[transition-state theory on PBE0-D3(BJ)] the gas-phase reaction Pt(MeCp)Me3 + NH3 → Pt(MeCp)Me2(NH2) + CH4 (remark: not checked against measurements; the barrier from the reactants' complex may be much higher): log10(k_obs/s⁻¹) under pseudo-first-order conditions, 100 Pa co-reactant, 200 °C = -18.2, log10(k_obs/s⁻¹) under pseudo-first-order conditions, 100 Pa co-reactant, 300 °C = -14.6, log10(k_obs/s⁻¹) under pseudo-first-order conditions, 100 Pa co-reactant, 400 °C = -12.0
[transition-state theory on r2SCAN-D4//PBE0-D3(BJ)] gas-phase reaction Al(iBu)3 + H2O → Al(iBu)2(OH) + isobutane (remark: not checked against measurements; the reactants first form a complex; the barrier from the reactants' complex may be much higher): log10(k_obs/s⁻¹) under pseudo-first-order conditions, 100 Pa co-reactant, 200 °C = 5.6, log10(k_obs/s⁻¹) under pseudo-first-order conditions, 100 Pa co-reactant, 300 °C = 5.1, log10(k_obs/s⁻¹) under pseudo-first-order conditions, 100 Pa co-reactant, 400 °C = 4.8